Simulation summary

With ωB97M-V//ωB97X-D3(BJ), we obtain for gaseous HfCl4(NH3) (name: amminetetrachlorohafnium) an energy of the relaxed cation relative to the cation at the neutral geometry of -1.09 eV and an energy of the optimised anion relative to the vertically formed anion of -0.53 eV.
Calculations on gaseous Zn(OAc)2 (name: bis(acetato)zinc) with ωB97M-V//ωB97X-D3(BJ) yield a ΔE_relax (cation, neutral geometry → rearranged cation geometry) of -0.79 eV.
Calculations on gaseous TaCl3(NH2) (name: amidotrichlorotantalum) with ωB97M-V//ωB97X-D3(BJ) yield an energy of the relaxed cation relative to the cation at the neutral geometry of -0.42 eV.
Calculations on gaseous BCl2(NEtMe) (name: dichloro(ethylmethylamino)borane) with ωB97M-V//ωB97X-D3(BJ) yield an energy of the relaxed cation relative to the cation at the neutral geometry of -0.40 eV.